compound; symmetry; case; theory; remark; result; measured
magnesium molybdenum sulfide MgMo₅S₈; F-43m; on the lattice of MgMo5Se8; r2SCAN; -; "isotropic Poisson ratio (VRH) 0.233; polycrystalline longitudinal sound velocity 4.981 km/s; transverse wave speed cT in a polycrystalline solid 2.938 km/s; Debye temperature ΘD from the average sound velocity 348.1 K"; -
titanium niobium nitride Ti₃NbN; Pm-3m; on the lattice of Hf3NbN; PBEsol; -; "isotropic Poisson ratio (VRH) 0.254; polycrystalline longitudinal sound velocity 5.312 km/s; transverse wave speed cT in a polycrystalline solid 3.051 km/s; Debye temperature ΘD from the average sound velocity 391.8 K"; -
BaPbTaNbO₆; F-43m; -; PBEsol; -; "isotropic Poisson ratio (VRH) 0.355; polycrystalline longitudinal sound velocity 5.594 km/s; transverse wave speed cT in a polycrystalline solid 2.655 km/s; Debye temperature ΘD from the average sound velocity 374.8 K"; -
vanadium nickel silicide VNiSi; P-62m; -; r2SCAN; not the ground state; "isotropic Poisson ratio (VRH) 0.241; polycrystalline longitudinal sound velocity 7.543 km/s; transverse wave speed cT in a polycrystalline solid 4.408 km/s; Debye temperature ΘD from the average sound velocity 632.7 K"; -
Cs2NaTbCl6; Fm-3m; -; r2SCAN; -; "isotropic Poisson ratio (VRH) 0.259; polycrystalline longitudinal sound velocity 3.289 km/s; transverse wave speed cT in a polycrystalline solid 1.877 km/s; Debye temperature ΘD from the average sound velocity 197.2 K"; -
RhLi7; Fm-3m; -; PBEsol; -; "isotropic Poisson ratio (VRH) 0.330; polycrystalline longitudinal sound velocity 4.598 km/s; transverse wave speed cT in a polycrystalline solid 2.316 km/s; Debye temperature ΘD from the average sound velocity 312.3 K"; -
La6C2BiSb; Fm-3m; -; WC; -; "isotropic Poisson ratio (VRH) 0.250; polycrystalline longitudinal sound velocity 4.158 km/s; transverse wave speed cT in a polycrystalline solid 2.400 km/s; Debye temperature ΘD from the average sound velocity 262.6 K"; -
intermetallic Ba₄Ni; Pm-3m; -; r2SCAN; -; "isotropic Poisson ratio (VRH) 0.244; polycrystalline longitudinal sound velocity 2.456 km/s; transverse wave speed cT in a polycrystalline solid 1.430 km/s; Debye temperature ΘD from the average sound velocity 127.5 K"; -
Zr₆GeSb; Pm-3; -; PBEsol; -; "isotropic Poisson ratio (VRH) 0.324; polycrystalline longitudinal sound velocity 4.851 km/s; transverse wave speed cT in a polycrystalline solid 2.475 km/s; Debye temperature ΘD from the average sound velocity 301.3 K"; -
AgCu7; Fm-3m; -; WC; -; "isotropic Poisson ratio (VRH) 0.344; polycrystalline longitudinal sound velocity 4.936 km/s; transverse wave speed cT in a polycrystalline solid 2.409 km/s; Debye temperature ΘD from the average sound velocity 351.2 K"; -
intermetallic RuIr₃; Pm-3m; -; r2SCAN; -; "isotropic Poisson ratio (VRH) 0.228; polycrystalline longitudinal sound velocity 5.916 km/s; transverse wave speed cT in a polycrystalline solid 3.513 km/s; Debye temperature ΘD from the average sound velocity 479.4 K"; -
Si-I; -; -; PBEsol; -; "isotropic Poisson ratio (VRH) 0.230; empirical-model Hv 9.304 GPa; polycrystalline longitudinal sound velocity 8.701 km/s; transverse wave speed cT in a polycrystalline solid 5.150 km/s; Debye temperature ΘD from the average sound velocity 624.9 K"; Poisson's ratio 0.28 (298 K), Knoop hardness 1150 kgf/mm² (cubic, 298 K), longitudinal speed of sound 8.98 km/s (cubic, 0 K), transverse speed of sound 5.39 km/s (single crystal), Debye temperature 630 K (approximate, rounded value)